DFT results

r2SCAN+U gives Cs2LiCoF6 in P-3m1, No. 164 a relative coherence contribution to the lattice thermal conductivity at room temperature (r2SCAN+U) of 9 %, a mean phonon Γ/ω (r2SCAN+U, 300 K) of 3.6 %, a four-phonon contribution to the total scattering rate of heat-carrying phonons at room temperature (BTE, r2SCAN+U) of 22 %, a lattice thermal conductivity along the most conductive direction at room temperature (BTE, r2SCAN+U) of 2.45 W/mK, a r2SCAN+U BTE phonon MFP at 50% thermal conductivity accumulation at room temperature of 6.9 nm and an orientation-averaged κph at room temperature with all elements monoisotopic (Boltzmann transport, r2SCAN with a Hubbard U correction) of 1.60 W/mK.